Simulation summary

HfAuAl (#189) by DFT-PBEsol -> calculated energy gap 0.00 eV
Mg2FeH6 (#225), neutral V_H defect, 36-atom simulation cell, with respect to the elemental phases by DFT (LDA) (remark: doubtful: it includes the strain energy of another functional's geometry) -> energy of formation 1.83 eV
Na3Ba3AsSb2 (P-62m), (10-10) surface, 21.6 Å film by DFT-r2SCAN -> electron affinity χ 2.00 eV
Sr2Rh4AgSn3 (P-4m2), neutral Ar interstitial, 30-atom cell, from the pure elements by DFT-PBEsol -> energy of formation 4.56 eV
RuPtZnAl (F-43m), (110) surface, 4.2 Å film by PBEsol+DMFT -> largest screened d-shell local moment in the paramagnetic phase 0.355 μ_B, maximum equal-time d-shell moment 1.459 μ_B, mass enhancement m*/m 1.322
CsAlTe2 (#15) by DFT-PBEsol -> minimum optical phonon frequency ω_min at the Γ point (imaginary modes negative) 23.43 cm⁻¹
IrCo2Al4 (R-3m), (0001) surface, 19.4 Å film by DFT-PBEsol -> specific surface energy 1.93 J m⁻²
Ir3Rh3Pt (R-3), (10-11) surface, 11.2 Å film by DFT-HSE06 (remark: doubtful: it includes the strain energy of another functional's geometry) -> specific surface energy 2.78 J m⁻²